DFT results

[HSE06] MoZn4 (Im-3m, no. 229) (remark: doubtful): formation energy from the elements = 0.62 eV/atom
[HSE06] Al3RhGa2 (Immm, no. 71): formation energy from the elements = -0.37 eV/atom
[SevenNet-l3i5 (machine-learned potential)] Hf3Co2Cu (P4/mmm, no. 123): formation energy from the elements = -0.33 eV/atom
[optB88-vdW] TiTaNbIr (F-43m, no. 216): formation energy from the elements = -0.50 eV/atom
[PBEsol] Cd3N2 (C2/m): formation energy from the elements = 0.54 eV/atom [measured: Cd3N2 (Ia-3): formation enthalpy = 39.8 kcal/mol (298 K)]
[r²SCAN] AgCs2AlF6 (Fm-3m, no. 225): formation energy from the elements = -3.08 eV/atom
[PBEsol] Mg6AlSn (P4/mmm, no. 123): formation energy from the elements = -0.08 eV/atom
[LDA] Mg2Cd3SSe4 (Imm2, no. 44) (remark: doubtful: it includes the strain energy of another functional's geometry): formation energy from the elements = -0.83 eV/atom
[r²SCAN] Ga5AlP3N3 (P3m1, no. 156): formation energy from the elements = -0.35 eV/atom
[r²SCAN] Ti2MoCu (Fm-3m, no. 225): formation energy from the elements = -0.12 eV/atom
[MACE-MPA-0 (machine-learned potential)] Ta4GaC2As (P-6m2, no. 187): formation energy from the elements = -0.56 eV/atom
[r²SCAN] PdMn7 (Fm-3m) (remark: doubtful): formation energy from the elements = -0.02 eV/atom